## BaMo2O5 (C2/m)
r2SCAN results
formation energy: -2.41 eV/atom

## NiPtSn8 (C222)
LDA results
remark: doubtful: it includes the strain energy of another functional's geometry
formation energy: -0.17 eV/atom

## TlSbTe2 (R3m)
r2SCAN results
formation energy: -0.24 eV/atom

## LuCuBi2 (P4/nmm)
r2SCAN results
formation energy: -0.33 eV/atom

## Zr3P (I-4)
PBEsol results
formation energy: -0.91 eV/atom

## AsSb (Fm-3m)
r²SCAN+D3(BJ) results
formation energy: 0.05 eV/atom

## Rb2SnBrI3 (I4mm)
HSE06 results
formation energy: -1.26 eV/atom

## HfTi3N2 (Imma)
r2SCAN results
formation energy: -1.44 eV/atom

## ScGaB2O6 (R-3)
RPA@r²SCAN results
formation energy: -2.85 eV/atom

## Fe2PtB2 (P4/mbm)
HSE06 results
remark: doubtful: it includes the strain energy of another functional's geometry
formation energy: -0.12 eV/atom

## Pd3TeSSe4 (P3m1)
r2SCAN results
remark: doubtful: it includes the strain energy of another functional's geometry
formation energy: -0.29 eV/atom

## Fe2Cr3Se8 (R3m)
optB88-vdW results
formation energy: -0.41 eV/atom

## Au3In (I4/mmm)
r2SCAN results
formation energy: -0.14 eV/atom

## Pt5Zn (P4/mmm)
vdW-DF-cx results
formation energy: -0.20 eV/atom

## KSbBr4 (C2/m)
rev-vdW-DF2 results
formation energy: -1.22 eV/atom

## C54H58Ge2 (P-1)
HSE06+D3(BJ) results
remark: doubtful: it includes the strain energy of another functional's geometry
formation energy: -0.04 eV/atom

## Rb2Na3Br5 (C2/m)
PET-MAD-S 1.6+D3(BJ) (machine-learned potential) results
formation energy: -2.03 eV/atom

## RuCo3Al4 (P4/mmm)
r2SCAN results
formation energy: -0.60 eV/atom

## C5H4N2Se2 (P2_1/m)
r²SCAN+D3(BJ) results
formation energy: 0.10 eV/atom

## MnPd2 (C2/m)
SevenNet-0 (machine-learned potential) results
formation energy: -0.20 eV/atom

## Pb2AlTaO6 (P4/mmm)
LDA results
formation energy: -2.74 eV/atom

## RbClF (I4/mmm)
PBEsol results
formation energy: -1.87 eV/atom

## Mg2ZrCu (I4/mmm)
HSE06 results
remark: doubtful: it includes the strain energy of another functional's geometry
formation energy: -0.08 eV/atom

## PbGeP2 (I-42d)
WC results
remark: doubtful: it includes the strain energy of another functional's geometry
formation energy: 0.12 eV/atom

## TlTaF8 (Amm2)
PBEsol results
formation energy: -2.59 eV/atom

## Ta2Co3Al (P4/mmm)
vdW-DF-C09 results
remark: doubtful: it includes the strain energy of another functional's geometry
formation energy: -0.33 eV/atom

## SiGe8C7 (P3m1)
MS1 results
remark: doubtful: it includes the strain energy of another functional's geometry
formation energy: 0.60 eV/atom

## CaP2S4 (I4/m)
RPA@r²SCAN results
formation energy: -0.31 eV/atom

## HgGaBr4 (P-1)
PET-OMAD-S+D3(BJ) (machine-learned potential) results
formation energy: -0.90 eV/atom

## Ca2CoBiO6 (C2/m)
HSE06 results
remark: doubtful: it includes the strain energy of another functional's geometry
formation energy: -1.82 eV/atom

## Mg2Cd5Te7 (R3m)
WC results
remark: doubtful: it includes the strain energy of another functional's geometry
formation energy: -0.47 eV/atom

## SrCu2SnSb2 (P-3m1)
PBEsol results
formation energy: -0.28 eV/atom